1. cubic boron monophosphide, Sn substituting for P (SnP): HSE06 hybrid DFT d_min(Sn–B), q = 0 2.14 angstrom, Sn off-site displacement, q = 0 0.04 angstrom, d_min(Sn–B), q = -1 2.15 angstrom, Sn off-site displacement, q = -1 0.00 angstrom
2. isolated Sn adatom on an unsupported hBN monolayer: HSE06 hybrid DFT (remark: lacks dispersion, which matters here; such sites, shapes and spins missed their lab check) shortest Sn–B bond length, charge state -1 3.88 angstrom, net atomic charge of Sn from Bader analysis, charge state -1 -0.85 e